1. elemental silicon (Fd-3m, no. 227), biaxial tension, εxx = εyy, σzz = 0, z ⊥ (111): r2SCAN εzz at εxx = εyy = 24% -6.2 %
2. gallium monoarsenide (F-43m, no. 216), (001)[100] shear loading, all other σij = 0: r2SCAN ε⊥ (normal to the slip plane) at shear strain γ = 21% 3.8 %, ε⊥ (normal to the slip plane) at shear strain γ = 24.5% 4.7 %, ε⊥ (normal to the slip plane) at shear strain γ = 28% 5.3 %, ε⊥ (normal to the slip plane) at shear strain γ = 29.9% 5.5 %, ε⊥ (normal to the slip plane) at shear strain γ = 31.5% 5.6 %, ε⊥ (normal to the slip plane) at shear strain γ = 33.2% 5.4 %